| Formula | Space group | Case | Functional | Result |
|---|---|---|---|---|
| CoNi3 | R-3m | - | PBEsol | lattice constant a 2.445 angstrom; lattice constant c 24.05 angstrom; crystal density 9.399 g/cm^3; average nearest-neighbor distance ⟨dNN⟩ 2.442 angstrom; closest atom–atom distance 2.441 angstrom |
| tetradymite-type Sb2SeTe2 | - | Ga at the Sb position (GaSb), site fraction 1/14 | r2SCAN+D3(BJ) | lattice constant a 4.177 angstrom; lattice constant c 30.46 angstrom; mean dopant-site bond length (CN = 6) 2.780 angstrom; per-atom volume change ΔV/V0 -1.317 % |